First-principles data

ZrTi<sub>4</sub>C<sub>5</sub> (I4/m, No. 87) was studied in r2SCAN, where its net magnetization equals 0.00 μ_B/atom.
Within r2SCAN, Na<sub>3</sub>Ca<sub>3</sub>AlP<sub>4</sub> (P6<sub>3</sub>mc, No. 186) is found to have a net magnetization of 0.00 μ_B/atom.
SrTa11Si24 (C2) was studied in r2SCAN, where its net magnetization equals 0.00 μ_B/atom.
Within r2SCAN+rVV10, Sc<sub>3</sub>SnTe<sub>2</sub> (Immm, No. 71) is found to have a net magnetization of 0.00 μ_B/atom.